| Compound | Space group | Theory | Total magnetic moment per atom [μB per atom] |
|---|---|---|---|
| Na₂SbAs₄P | I-4 | r2SCAN+rVV10 | 0.00 |
| Ti₄Re₃Al | Pmmm | r2SCAN meta-GGA | 0.00 |
| KBaBP₂O₈ | Cc | r2SCAN meta-GGA | 0.00 |
| SrMgPd | P2₁/c | r2SCAN meta-GGA | 0.00 |